Computed values

trigonal V3Zr3C4 (P3m1, #156), on the lattice of Zr3Ti3C4 / optB88-vdW / net spin moment 0.18 μ_B/atom
MnCoSn2O6 (R3), -1.2% biaxial strain in the (0001) plane / PBE / net spin moment 0.19 μ_B/atom
monoclinic CrCdSi (C2, #5) / LDA / net spin moment 0.00 μ_B/atom
tetragonal NbVO4 (P-4m2, #115) / r2SCAN / net spin moment 0.33 μ_B/atom
tetragonal AgPd2V2Sb4 (I4/mmm, #139) / PBE / net spin moment 0.00 μ_B/atom
hexagonal BiGaFe6 (P-6m2, #187), spins ferromagnetic / PBEsol / net spin moment 1.66 μ_B/atom
hexagonal ReWS4 (P-6m2, #187), at 3 GPa / r2SCAN+rVV10 / net spin moment 0.13 μ_B/atom
tetragonal NiPtCoFe3 (P4mm, #99) / PBE / net spin moment 1.85 μ_B/atom